Calculated properties

In5P3S3 (Pmm2) by r²SCAN => lattice thermal conductivity along the most conductive direction at 300 K (BTE, r2SCAN) 10.40 W/(m·K)
As3GeInZn (C222), (301) surface by r²SCAN => γ_surf 0.62 J/m2